Simulation summary

Compound, Symmetry, Case, Functional, Result
CoPtNi2Si4, "Pm, #6", -1% axial strain in the [100] direction, DFT-PBEsol, electronic density of states near the Fermi level (within about 0.2 eV) 0.277 states/eV per atom; uniaxial normal stress (compression negative) -2.168 GPa
In2Se, "C2/m, #12", +1.2% isotropic strain within the (100) plane, DFT-r2SCAN, electronic density of states near the Fermi level (within about 0.2 eV) 0.134 states/eV per atom
Cs2AgSnBr5Cl, "I4mm, #107", -, HSE03, electronic density of states near the Fermi level (within about 0.2 eV) 0.139 states/eV per atom
TlPdF3, "Pm-3m, #221", -, r2SCAN+SOC, electronic density of states near the Fermi level (within about 0.2 eV) 0.293 states/eV per atom